[PBEsol] zirconium dioxide (ZrO2) [P2_1/c, No. 14], baddeleyite structure, axes a < b < c, β = 99°, in shear on (110) along [00-1], other stresses relaxed (remark: the same calculation in r2SCAN missed its lab check): ideal shear strength (first maximum of the true stress) = 7.23 GPa
[r2SCAN] amorphous mixed oxide of indium, gallium and zinc in the atomic proportions 4:2:3, In atom (neighbours O at 2.06, 2.07, 2.10, 2.15 and 2.34 Å; nearest metal Ga at 2.97 Å; 4.13 Å from the defect) at an O vacancy with one H 3.1 Å away (charge 0; as H on metal; the missing O was bonded to 1 In, 1 Ga and 2 Zn; the metals nearest to the vacant site are Zn at 1.9 Å, In at 2.2 Å, In at 2.4 Å, Ga at 2.7 Å and Ga at 3.4 Å) (remark: a learned potential made the glass; it may ionize in a larger cell; this form is never the stable one in HSE06): s-channel spin population in the atom's projector augmented-wave sphere = 0.004 electrons, p component of the local spin magnetization in the PAW sphere = 0.002 electrons, d spin density integrated over the atom's PAW sphere = 0.001 electrons
[a mean-field microkinetic model on RPBE//rev-vdW-DF2 (worse than guessing on published processes)] thermal Mo ALD on Mo(110) using MoH2(EtCp)2 followed by N2H4, doses: 10 Pa for 2 s then 100 Pa for 10 s, with 5 s purges (remark: this model missed its lab check; the precursor already loosens a ligand as it lands; the model has no sink for the precursor's carbon, so any that stays limits growth; saturation is unsure, as dense layers rebuild the surface; no growth of Mo, with solid Mo2C favoured; that may be false, as this functional puts deposition too far uphill): net GPC (Mo, 200 °C) = 0.012 atoms/nm²
[r2SCAN with semicore states] a-In-Ga-O (cation ratio In:Ga = 1:2), Ga atom (bonded to 5 O at 1.84 to 2.00 Å), defect-free, quenched sample 5 (remark: such values missed their lab check; a learned potential made the glass): ⁷¹Ga quadrupole coupling C_Q (eQV_zz/h) = -16.8 MHz